Simulation summary

According to r2SCAN, GaCuNa2F6 [No. 12] (in the unit cell of Ag2CuGaF6) has an average nearest-neighbor distance ⟨d_NN⟩ of 1.926 Å and an average of the 4 shortest interatomic distances from the Na site of 2.249 Å.
According to r2SCAN, ordered Mg0.4Cd0.6S [No. 160] (+1.5% (0001) biaxial strain, out-of-plane dimension fixed) has an average nearest-neighbor distance ⟨d_NN⟩ of 2.510 Å, a shortest bond length from Cd to its first coordination sphere of 2.556 Å and a maximum first-shell bond length around cadmium of 2.567 Å.